1. Y2C(10-14) (R-3m)/MgGeP2(101) (I-42d): r2SCAN+rVV10 shortest interatomic distance across the interface 1.79 Å, interfacial dipole energy -0.88 eV
2. Al3Mo/ZrO2 interface: r²SCAN (remark: a learned potential made the glass; this method failed a lab check: effective work function on HfO₂) EWF 3.738 eV
3. Pt2Ge3(100) (Pnma)/NiF2(110) (P4_2/mnm): r2SCAN+rVV10 (remark: this method failed a lab check: work of separation) ideal work of separation (W_sep) 0.82 J m⁻²
4. Pd(001)/calcite-type CaCO3(10−14): r2SCAN+rVV10 with HSE06 band edges Schottky barrier to the conduction band 4.15 eV
5. C2/m As2Te3(100) on P-3m1 TiS2(0001): r2SCAN+rVV10 ideal work of separation (W_sep) 0.23 J m⁻², shortest interatomic distance across the interface 3.19 Å, interfacial dipole energy -1.30 eV
6. bilayer with WTeSe on top of ZrSeS: r2SCAN+rVV10 with HSE06 band edges (remark: this method failed a lab check: barrier for holes) valence-band edge of ZrSeS above that of WTeSe -0.801 eV
7. β-Ga2O3(001)–TiAl3 interface: r2SCAN with HSE06 band edges (remark: this method failed its lab check) Schottky barrier to the conduction band -0.03 eV, Schottky barrier to the valence band 4.22 eV
8. Nb2O5(100) (C2/c)/Pt(111) (Fm-3m): r2SCAN+rVV10 (remark: this method missed its lab check) film electronic permittivity (out-of-plane) 5.81
9. WSi2(110) (I4/mmm)/Cs2S3(110) (Cmc2_1): r2SCAN+rVV10 (remark: this method failed a lab check: work of separation) ideal work of separation (W_sep) 0.68 J m⁻²
10. Pt(001) on ZnAl2O4(001) (spinel structure): r2SCAN+rVV10 interfacial distance 1.49 Å
11. MoO3(100) (Pnma)/Cu2ZnSiTe4(001) (I-42m): r2SCAN+rVV10 ideal work of separation (W_sep) 0.52 J m⁻², shortest interatomic distance across the interface 1.90 Å, interfacial dipole energy 2.45 eV
12. SrRuO3(100) (Pnma)/GaN(110) (F-43m) interface: r2SCAN+rVV10 with HSE06 band edges (remark: this method failed a lab check: a barrier's change between two metals on one substrate) Schottky barrier to the conduction band 1.71 eV, Schottky barrier to the valence band 1.30 eV
13. La0.5Bi0.5AlO3/K0.5Ag0.5Ta0.25Nb0.75O3 on LaAl0.75Lu0.25O3(001): a dielectric-dependent hybrid+SOC (remark: this method failed a lab check: barrier for electrons) conduction-band edge of K0.5Ag0.5Ta0.25Nb0.75O3 above that of La0.5Bi0.5AlO3 -1.618 eV
14. Te(10-10) (P3_121)/YCrO3(100) (Pnma): r2SCAN+rVV10 ideal work of separation (W_sep) 0.51 J m⁻², shortest interatomic distance across the interface 2.52 Å, interfacial dipole energy 0.03 eV
15. 6H-SiC(0001)–ZrIr2 interface: r²SCAN interfacial energy σ 1.22 J m⁻²
16. junction between PbHfxTi1−xO3 (x = 0.5) and AgSbO3 grown on SrTiO3(001): a dielectric-dependent hybrid+SOC (remark: this method failed a lab check: barrier for electrons) conduction-band edge of AgSbO3 above that of PbHf0.5Ti0.5O3 -2.535 eV
17. P4/mmm CoPt(001) on Cmc21 SrBi2Ta2O9(100): r2SCAN+rVV10 shortest interatomic distance across the interface 1.92 Å, interfacial dipole energy -1.28 eV
18. Ge(001)–ScAs interface: r²SCAN interfacial energy σ 0.99 J m⁻²
19. amorphous SiO2/largely crystalline HfO2 with an oxide layer of 50% V and 50% Y, at 3.6×10¹⁴ cations/cm²: r²SCAN (remark: a learned potential made the glass; this method failed its lab check) ΔVth -0.202 V, increase in total thickness (Δd) 1.559 Å, per-cation energy referenced to the corresponding crystalline oxide -0.213 eV
20. I41/amd Zr9S2(001) on P63mc CdS(11-20): r2SCAN+rVV10 with HSE06 band edges (remark: this method failed a lab check: a barrier's change between two metals on one substrate) Schottky barrier to the conduction band -0.05 eV, Schottky barrier to the valence band 2.24 eV
21. Pd3P on GaN(10-10): r2SCAN with HSE06 band edges (remark: this method failed its lab check) Schottky barrier to the conduction band 1.20 eV, Schottky barrier to the valence band 1.95 eV
22. V2H on GaN(10-10): r2SCAN with HSE06 band edges (remark: this method failed its lab check) Schottky barrier to the conduction band 0.79 eV, Schottky barrier to the valence band 2.36 eV
23. P-3m1 Co2AlSi2(0001) on I-42d AgGaS2(101): r2SCAN+rVV10 shortest interatomic distance across the interface 2.22 Å, interfacial dipole energy 0.43 eV
24. ZnTe(001)–HfSi2 interface: r2SCAN with HSE06 band edges (remark: this method failed a lab check: a barrier's change between two contacts on one III–V crystal; this method failed a lab check: a barrier's change between two nitrides or other such compounds on Si or Ge) Schottky barrier to the conduction band 1.14 eV, Schottky barrier to the valence band 0.82 eV